Simulation summary

r2SCAN+rVV10 run on isolated slab with 5 metal-atom layers built from bulk antipolar Pbca Hf0.5Zr0.5O2 in the (211) orientation, (hkl) in the 10.0 × 5.2 × 5.1 Å cell setting, Hf/Zr ordered in alternate planes, in-plane ε_xx = ε_yy = +1.5%, no adsorbates (remark: not checked against measurements; it may have no barrier to the lower form; only metastable; the k-mesh can miss a band edge) finished: electron affinity (from the bulk band edge, face with the higher vacuum level) = 2.98 eV, electron affinity (from the bulk band edge, face with the lower vacuum level) = 2.93 eV